Formula, Space group, System, Theory, Average volume per atom [Å³ per atom]
HfIrGe, P31m, spin-paired calculation, DFT-r2SCAN, 16
Sc2Ru3Si, P6_3/mmc, -, DFT-r2SCAN, 16